DFT results

According to r²SCAN ΔSCF on r²SCAN+rVV10 geometries, a Mo atom (in Cl3MoO; bonded to O and 3 Cl, and to Si of the surface) of reacted MoOCl4 (split into Cl3MoO (on Ni and Si) and Cl (on Si)) on pristine NiSi(010) in the Pnma setting with b as the smallest lattice parameter (surface coverage 0.89 nm⁻²) (remark: its lab check passed, but had no case like this; the thin slab distorts; the surface is metastable, as it has a lower form; its calibration, in a metal, may not carry over; other products may be lower; less sure for a transition metal in a compound) has a BE(Mo 3d5/2) relative to the Fermi edge with single-line experimental calibration of 228.57 eV.
According to scalar-relativistic r²SCAN, the molybdenum–thallium neutral-atom pair in isolation (lowest state identified, negative values mean the thallium end is negative) has a dipole moment with the atoms 1.5 Å apart of -2.52 D, a dipole moment with the atoms 1.6 Å apart of -2.41 D, a dipole moment with the atoms 1.8 Å apart of -2.09 D, a dipole moment with the atoms 2 Å apart of -0.61 D, a dipole moment with the atoms 2.2 Å apart of -0.70 D and a dipole moment with the atoms 2.4 Å apart of -0.79 D.
At the r²SCAN on r²SCAN+rVV10 geometries level, an N atom (bonded to 2 C and Hf) of intact adsorbed HfCp(NMe2)3 on bare monoclinic ZrO2(-111) (coverage 0.75 per nm²) shows a ground-state QTAIM charge of N of -1.24 e, a Bader charge on core-ionised N, counting the hole's positive charge of -1.18 e and a change in adsorbate Bader electron population from the ground state to the core-hole state (overestimates electron transfer) of 0.19.
At the DFT (r2SCAN) level, the (110) APB in aluminium arsenide (F-43m) (offset in-plane from the ideal structure, free-electron density n_e = 10×10²⁰/cm³) shows an expansion normal to the fault plane of 0.161 Å.
According to DFT (r2SCAN), trisilicon tetranitride (P63/m) (β-Si3N4 type, pure shear stress on the (11-20) plane in the [0001] direction) has a minimum Si–N distance at maximum stress among atoms that are neighbors in the unstrained crystal of 1.7 Å and a maximum Si–N bond length at peak stress (bonds as defined in the unstrained crystal) of 1.83 Å.
According to PBE0-D3(BJ)//ωB97X-D3(BJ), the gas-phase ion-pair formation e⁻ + Hf(OtBu)4 → Hf(OtBu)3⁺ + OtBu⁻ + e⁻ (remark: not checked against measurements) has a thermochemical threshold E_th(0 K) of 9.00 eV.
According to r²SCAN+rVV10, the reaction Si-CH3 + HF → Si-F + CH4 of one molecule with one Si-CH3 bond in hydrogenated amorphous silicon carbide (SiC:H) with 42% H (modelled as Si40C44H60) (at one 1.85 Å bond picked for a low transition state, with the attacked Si bonded to 4 C, and the leaving C to 3 H and 1 Si at angles of 105°, 111° and 116° to the bond) (remark: the glass is a bond-switching model) has a calculated E_LUMO − E_HOMO at Γ for the starting cell without the molecule of 3.16 eV, a calculated cell bandgap at the Γ point with the molecule adjacent, prior to reaction of 3.15 eV, a calculated supercell bandgap at the Γ point in the transition state of 3.13 eV and a calculated E_g (supercell, Γ, product state) of 3.16 eV.
According to r²SCAN+rVV10, the band of the twist of CH2 bonded to C and Si (mixed with the rock of CH3 bonded to C; the lower in wavenumber of 2 such; one mode per cell) at the reacting site after the step O-H* + Si(nPr)Cl3 → O-Si(nPr)Cl2* + HCl on a-SiO2 terminated by OH at an areal density of 4.1 nm⁻² (cell area 1.5 nm²) (remark: not checked against measurements; one small patch, and a learned potential made the glass; the product may have lower forms) has an infrared band strength per cell for out-of-plane polarisation of 8.3 km/mol.
At the PBE0-D3(BJ) on r²SCAN+rVV10 geometries level, the reaction Zn-O + HF → Zn-F + H-O of one molecule with one Zn-O bond in glassy InGaZnO4 (lowest of all such bonds tested) (remark: the same calculation in r2SCAN+rVV10 missed its lab check on reaction energies; a learned potential made the glass; the search is unsure in glasses with a metal; includes a lasting rearrangement of the glass) shows a reaction energy relative to the gas-phase molecule and the pristine glass (negative = exothermic) of -1.17 eV.
At the BEEF-vdW on rescaled rev-vdW-DF2 geometries level, the surface-bound F atom on a slab of NiAl(110) with Al and Ni in the top layer (F coverage 1.4 atoms/nm², lowest-energy site) (remark: the same calculation in rev-vdW-DF2 missed its lab check on pure metals; has an imaginary mode, so a lower structure may lie near) shows an adsorption energy (F taken from gaseous HF minus ½ H2, negative if exothermic) of -1.09 eV.
According to HSE06 on r²SCAN+rVV10 geometries, rock salt-type AlN:Cr (4.17% of cations) (no applied stress, one SQS realization with cell contents Al46Cr2N48) (remark: this method missed its lab check) has a calculated band gap E_g (counting any defect levels) of 4.6 eV.
According to binary-encounter-Bethe (BEB) theory on Hartree-Fock orbitals with an ωB97M-V threshold, gaseous TeO2Cl (name: chlorodioxotellurium) (remark: not checked against measurements) has a total ionization cross section at an incident electron energy of 100 eV of 9.03 Å², a total ionization cross section at an incident electron energy of 200 eV of 7.39 Å², a total ionization cross section at an incident electron energy of 500 eV of 4.43 Å² and a total ionization cross section at an incident electron energy of 1000 eV of 2.71 Å².
At the RPBE//r²SCAN+rVV10 level, the reaction NH2(surface) + HCl(g) → Cl(surface) + NH3(g) on slab of AlN(0001) passivated with NH2 on ¾ of its uppermost Al atoms and NH3 on the remaining ¼, after one-for-one replacement of NH2 by Cl to a coverage of 9.0 Cl/nm² (1.00 nm² surface cell) (remark: not checked against measurements; the polar slab has an unscreened field) shows a mean energy of reaction for building up this coverage from zero of -0.64 eV and a mean energy of reaction for raising the coverage from 6.0 per nm² to this value of -0.10 eV.
At the hybrid DFT (HSE06) level, substitutional cobalt on the hafnium site (Co_Hf) in ordered Hf0.5Zr0.5O2 (Pc) (total spin moment of 3 μB in the -2 charge state and 2 μB in the -3 charge state) shows an offset ΔQ of the potential energy curve minima for charge states -2 and -3 of 4.84 amu^½ Å and a largest atom displacement on changing charge state, -2/-3 of 0.53 Å.
At the DFT (r2SCAN) level, half-Heusler MgAuSn (relaxed using the r2SCAN functional) shows a ballistic-limit conductance per cross-sectional area, current crossing the (001) plane of 0.625 ×10¹⁵ S/m², a ballistic-limit conductance per cross-sectional area, current crossing the (110) plane of 0.614 ×10¹⁵ S/m² and a ballistic-limit conductance per cross-sectional area, current crossing the (111) plane of 0.637 ×10¹⁵ S/m².
According to r²SCAN+rVV10, atomic Cl adsorbed on fluorinated bixbyite In2O3(111), with 3.4 bridging F per nm² (coverage of 0.56 nm⁻²) (remark: the gap nearly closes, so it's sensitive to the cell and method) has a Q_Bader(adsorbate), net of -0.66 e, a vacuum-level change caused by the adsorbate of 0.16 eV and an absolute Hirshfeld spin moment of the adsorbate of 0.00 Bohr magnetons.